DFT results

a-InGaZnO4 (low density, 5.53 g/cc), O atom (neighbours Ga at 1.80 Å (which has 4 O), Zn at 1.95 Å (4 O), In at 2.08 Å (3 O); 1.72 Å from the defect) at an O vacancy (charge 0; the missing O was bonded to 3 In and 1 Ga; nearest metals In at 2.2 Å, Ga at 2.2 Å, In at 2.4 Å, In at 2.8 Å and In at 3.0 Å); r2SCAN with half a core hole (remark: such values missed their lab check; a learned potential made the glass); O K-edge onset energy relative to that of the same atom in the defect-free cell 0.69 eV; O K-edge absorption centroid shift relative to the same atom without the defect 0.10 eV
amorphous InZnO_x (In/Zn = 1/3), O atom (neighbours Zn at 2.00 Å (which has 5 O), In at 2.03 Å (5 O), In at 2.05 Å (4 O); 2.31 Å from the defect) at an O vacancy (charge +2; the missing O was bonded to 2 In and 2 Zn; nearest metals In at 2.1 Å, Zn at 2.6 Å, Zn at 2.6 Å, In at 2.7 Å and Zn at 3.2 Å); LAK with a full core hole on r2SCAN geometries (remark: such values missed their lab check; a learned potential made the glass; includes a lasting rearrangement of the glass); O K-edge onset energy relative to that of the same atom in the defect-free cell -1.20 eV; O K-edge absorption centroid shift relative to the same atom without the defect 0.08 eV
amorphous InGaO_x (In/Ga = 3/1), O atom (neighbours Ga at 1.84 Å (which has 4 O), In at 2.11 Å (5 O), In at 2.21 Å (6 O); 2.57 Å from the defect) at an O vacancy (charge 0; the missing O was bonded to 2 In and 2 Ga; nearest metals Ga at 1.8 Å, In at 1.9 Å, Ga at 2.2 Å, In at 2.7 Å and Ga at 3.3 Å); r2SCAN with half a core hole (remark: such values missed their lab check; a learned potential made the glass; it may ionize in a larger cell); O K-edge onset energy relative to that of the same atom in the defect-free cell -0.08 eV; O K-edge absorption centroid shift relative to the same atom without the defect -0.04 eV
amorphous In-Ga-Zn-O (In:Ga:Zn = 4:2:3), O atom (neighbours Zn at 1.98 Å (which has 4 O), Zn at 2.03 Å (4 O), In at 2.15 Å (5 O), In at 2.28 Å (4 O); 2.82 Å from the defect) at an O vacancy (charge 0; the missing O was bonded to 2 In and 2 Zn; nearest metals In at 2.1 Å, Zn at 2.1 Å, Zn at 2.6 Å, In at 3.2 Å and In at 3.5 Å); r2SCAN with a full core hole (remark: such values missed their lab check; a learned potential made the glass; it may ionize in a larger cell; includes a lasting rearrangement of the glass); O K-edge onset energy relative to that of the same atom in the defect-free cell -0.32 eV; O K-edge absorption centroid shift relative to the same atom without the defect -0.20 eV